Calculated properties

r²SCAN run on Al2In3N6Y [Cm] finished: calculated band gap = 1.2 eV
r2SCAN+rVV10 run on Cr2O3 (chromic oxide) [R-3c], -2% (10-10) biaxial strain finished: largest spin moment on one atom = 2.779 μB; vs lab value: unstrained Cr2O3 (R-3c): ordered moment 2.8 μB (for Cr, 4.2 K)
GGA-PBEsol run on GeSi3Ti2Zr2 [Pm], under +2.25% shear between [100] and [001] finished: density of states within about 0.2 eV of the Fermi level = 0.290 states/eV per atom, energy relative to the unstrained cell = 2.470 meV/atom, shear stress = 2.146 GPa
LDA run on AlRu3 [Fm-3m], at a pressure of 12 GPa finished: density of states within about 0.2 eV of the Fermi level = 1.210 states/eV per atom, mean Fermi velocity = 1.880 10⁵ m/s, largest spin moment on one atom = 0.000 μB
r²SCAN run on AlCTaTi [P63mc] finished: formation energy = -0.8 eV per atom
MACE-MPA-0 (machine-learned potential) run on Au2Li4PbSn [R3m] (remark: without LO-TO splitting) finished: highest zone-center phonon = 312 cm⁻¹
PET-OMat-S (machine-learned potential) run on Al3Ga2N6Y [P3m1] finished: lowest optical phonon at the zone centre (negative if imaginary) = 78.05 cm⁻¹
MS2 run on CoBr2 (cobalt dibromide), two-dimensional (2D) nanosheet, -1.5% in-plane biaxial strain finished: ionization energy = 6.4 eV